| compound | case | theory | remark | Bader partial charge on the indium atom [e] | total Bader charge on the ligands [e] | Δz of the In atom (positive outward) [angstrom] | d$_{min}$(In–surface) [angstrom] | number of remaining In–surface bonds |
|---|---|---|---|---|---|---|---|---|
| bare bixbyite In$_2$O$_3$(111) surface | top In atom (originally bonded to 5 O) carrying 3 Cl and 1 NH3 (the surface has 3 H on its O atoms), periodic surface cell, 1.78 nm² in area | r²SCAN+rVV10 | a state may be metastable | 1.76 | -1.73 | 2.60 | 2.16 | 1 |